Relaxed structures from a DFT study of Ti on Hf's site next to a vacancy of O in HfO2 (Pca21); on the O site with 4 Hf at a mean 2.18 Å

They can include metastable forms, forms that only their symmetry keeps from distorting, and reference structures, such as a clean host or a free molecule. Many lattices were held, and may come from another functional. Learned potentials proposed many of the starting structures, and made any amorphous part.

A supercell with the defect (47 Hf, 95 O and 1 Ti atoms, charge -1, net moment 1 μB), relaxed in HSE06:
143
Lattice="-5.2461 -10.0602 5.0588 -5.2461 5.0301 -10.1176 5.2461 -5.0301 -10.1176" pbc="T T T"
Hf -0.211 -1.153 -17.729
O -1.411 -4.839 -16.443
O -1.405 0.195 -16.444
O -0.705 -2.163 -15.887
Hf -2.453 -6.2 -15.179
Hf 0.175 -3.846 -15.163
Hf -2.445 -1.168 -15.168
Ti -4.925 -8.9 -15.028
O -3.841 -5.229 -13.908
O -1.211 -4.831 -13.907
O -3.837 -0.188 -13.91
O -1.208 0.188 -13.919
O -1.915 -7.191 -13.378
O -4.541 -2.862 -13.359
O 0.698 -2.856 -13.362
O -1.927 -2.166 -13.359
O -4.523 -7.937 -13.331
Hf -2.78 -8.899 -12.677
Hf -5.418 -6.22 -12.638
Hf -0.182 -6.205 -12.638
Hf -2.801 -3.86 -12.639
Hf 2.454 -3.87 -12.629
Hf -0.177 -1.172 -12.648
Hf -2.805 1.18 -12.639
O -4.018 -10.251 -11.466
O -1.393 -9.878 -11.374
O -4.039 -5.22 -11.38
O 1.176 -5.21 -11.379
O 3.767 -4.932 -11.442
O -1.426 -4.849 -11.38
O -4.032 -0.191 -11.382
O -1.409 0.191 -11.387
O -3.33 -7.897 -10.818
O -5.949 -7.203 -10.825
O -0.711 -7.209 -10.831
O -3.328 -2.861 -10.833
O 1.904 -2.869 -10.83
O -5.95 -2.178 -10.837
O -0.712 -2.169 -10.84
O -3.326 2.173 -10.837
Hf -2.429 -11.24 -10.118
Hf -5.056 -8.894 -10.136
Hf 0.176 -8.898 -10.1
Hf -2.452 -6.218 -10.107
Hf 2.801 -6.188 -10.118
Hf -5.075 -3.863 -10.107
Hf 0.165 -3.855 -10.111
Hf -2.448 -1.17 -10.115
Hf -5.066 1.176 -10.112
O -3.836 -10.25 -8.891
O -3.832 -5.218 -8.851
O 1.402 -5.219 -8.854
O -6.448 -4.855 -8.85
O 4.033 -4.843 -8.863
O -6.446 0.185 -8.852
O -1.214 0.198 -8.861
O -1.206 -9.892 -8.838
O -1.215 -4.845 -8.849
O -3.83 -0.177 -8.848
O -1.92 -12.244 -8.314
O -4.542 -7.896 -8.306
O 0.702 -7.885 -8.3
O -7.16 -7.203 -8.296
O -1.917 -7.205 -8.299
O 3.321 -7.211 -8.309
O -4.532 -2.854 -8.307
O 0.71 -2.858 -8.306
O -7.151 -2.18 -8.312
O -1.911 -2.17 -8.315
O -4.522 2.216 -8.339
Hf -2.796 -8.901 -7.59
Hf 2.443 -8.887 -7.581
Hf -5.423 -6.214 -7.571
Hf -0.173 -6.201 -7.578
Hf -2.796 -3.856 -7.584
Hf 2.457 -3.864 -7.596
Hf -5.417 -1.172 -7.579
Hf -0.171 -1.168 -7.592
Hf -2.799 1.188 -7.58
Hf -0.182 -11.284 -7.52
Hf -8.063 -3.836 -7.546
O -4.032 -10.248 -6.344
O 1.207 -10.217 -6.324
O -1.416 -9.861 -6.312
O -4.032 -5.211 -6.325
O 1.216 -5.21 -6.324
O -6.654 -4.834 -6.319
O -1.412 -4.841 -6.322
O -4.035 -0.174 -6.326
O -1.407 0.185 -6.338
O -9.276 -5.221 -6.223
O -0.716 -12.239 -5.767
O -3.33 -7.884 -5.786
O 1.916 -7.88 -5.767
O -5.957 -7.188 -5.756
O -0.705 -7.196 -5.772
O -3.33 -2.854 -5.78
O 1.925 -2.862 -5.764
O -8.575 -2.795 -5.835
O -5.941 -2.166 -5.777
O -0.705 -2.174 -5.791
O -3.326 2.168 -5.772
Hf -2.409 -11.273 -5.054
Hf -5.065 -8.886 -5.063
Hf -2.448 -6.202 -5.053
Hf -5.072 -3.851 -5.055
Hf -2.438 -1.171 -5.052
Hf 0.169 -8.884 -5.05
Hf -7.731 -6.166 -5.048
Hf 0.179 -3.844 -5.044
O -3.837 -10.248 -3.801
O -1.205 -9.879 -3.785
O -3.841 -5.215 -3.795
O -1.211 -4.853 -3.796
O -6.476 -4.838 -3.793
O -3.832 -0.192 -3.793
O -1.202 0.183 -3.813
O -1.917 -7.211 -3.254
O -1.905 -2.185 -3.268
O -1.919 -12.22 -3.217
O -4.545 -7.89 -3.249
O -7.194 -7.164 -3.224
O -4.542 -2.859 -3.25
O 0.703 -2.856 -3.237
Hf -2.796 -8.899 -2.529
Hf -5.423 -6.204 -2.525
Hf -0.179 -6.208 -2.521
Hf -2.798 -3.849 -2.518
Hf -0.181 -1.15 -2.481
O -4.028 -10.256 -1.257
O -1.409 -9.88 -1.264
O -4.033 -5.224 -1.264
O -1.414 -4.855 -1.268
O -3.321 -7.894 -0.727
O -5.948 -7.218 -0.732
O -3.339 -2.856 -0.729
O -0.719 -2.203 -0.722
Hf -2.446 -11.234 0.021
Hf -5.063 -8.891 0.006
Hf -2.45 -6.208 0.01
O -3.834 -10.252 1.303
O -3.817 -5.208 1.263
O -4.533 -7.881 1.779
